DFT results

ordered Sn0.2Si0.8C (P3m1), neutral C_i, 30-atom cell, from the pure elements
functional: PBE
remark: doubtful: it includes the strain energy of another functional's geometry
formation enthalpy: 5.33 eV

Na2H (P-3m1), neutral V_Na, 27-atom cell, H-rich
functional: LDA
formation enthalpy: 0.09 eV

VW3S8 (Pmm2), neutral v_S (site 4 of 4), 24-atom cell, from the pure elements
functional: PBE+D3(BJ)
formation enthalpy: 3.51 eV

ordered ZnS0.5Se0.5 (P-4m2), neutral S_Se, 32-atom cell, from the pure elements
functional: r2SCAN
formation enthalpy: -0.29 eV

ordered W0.5Mo0.5S2 (P-6m2), neutral V_S (next to 3 Mo), 24-atom cell, from the pure elements
functional: PBEsol
remark: doubtful: it includes the strain energy of another functional's geometry
formation enthalpy: 3.11 eV

ordered Na0.5Li0.5NbO3 (R3), neutral Nb_Na, 40-atom cell, from the pure elements
functional: MACE-MPA-0 (machine-learned potential)
formation enthalpy: 0.93 eV

Pt3NiSi4 (I4mm), neutral V_Pt (10-fold site), 32-atom cell, from the pure elements
functional: PBE
formation enthalpy: 2.47 eV

ZnCu6Ge (P-6m2), neutral V_Cu (site 2 of 2), 24-atom cell, from the pure elements
functional: PET-OMat-S (machine-learned potential)
formation enthalpy: 0.58 eV

CuAuY2Sb4 (P-4m2), neutral Au_Sb (site 3 of 3), 32-atom cell, from the pure elements
functional: PET-OMat-S (machine-learned potential)
formation enthalpy: 0.36 eV

Sn3Si4Ge7 (I-4m2), neutral V_Sn (site 2 of 2), 28-atom cell, from the pure elements
functional: LDA
remark: doubtful: it includes the strain energy of another functional's geometry
formation enthalpy: 3.17 eV

ordered GeS0.5Se1.5, neutral V_Se (site 1 of 3) in a sheet, 36-atom cell, from the pure elements
functional: SevenNet-0 (machine-learned potential)
formation enthalpy: 0.17 eV

ordered MoS0.5SeTe0.5 (P2_1/m), neutral V_Te, 24-atom cell, from the pure elements
functional: MACE-MPA-0+D3(BJ) (machine-learned potential)
formation enthalpy: 2.19 eV

ordered W0.25Mo0.75Se1.5Te0.5 (P3m1), neutral V_Te (site 2 of 2), 36-atom cell, from the pure elements
functional: r²SCAN+rVV10
remark: doubtful: it includes the strain energy of another functional's geometry
formation enthalpy: 1.88 eV

stishovite (silica) (P4_2/mnm), neutral H_i, 48-atom cell, Si-rich
functional: r2SCAN
formation enthalpy: 6.44 eV

ordered LiTa0.5Nb0.5O3 (R3), neutral Nb_Ta, 40-atom cell, from the pure elements
functional: PET-OMat-S+D3(BJ) (machine-learned potential)
formation enthalpy: 1.10 eV

PdAgCu2 (P4/mmm), neutral Cu vacancy, 32-atom cell, from the pure elements
functional: PBE
remark: doubtful: it includes the strain energy of another functional's geometry
formation enthalpy: 0.64 eV